We ran CCSD(T)//ωB97X-D3(BJ) on ion-pair production in the gas phase (e + Ta(SH)2 → Ta(SH)⁺ + SH⁻ + e) (remark: not checked against measurements; a ground state's spin is unsure) and found that its thermochemical onset at 0 K is 8.96 eV.